Calculated properties

* Y5GeTe4 (space group I4/m), (001) surface, 6.0 Å film: DFT (PBEsol) work function 3.46 eV
* V3WAl2C2 (space group P3m1, no. 156), (11-20) surface, 5.8 Å film: DFT (r2SCAN) work function 3.97 eV
* ZrTi6Ge4 (space group R-3m, no. 166), (0001) surface, 21.1 Å film: vdW-DF2 work function 4.86 eV
* LaBiTe (space group Pnma, no. 62), (100) surface, 16.0 Å film: hybrid DFT (HSE06) work function 4.36 eV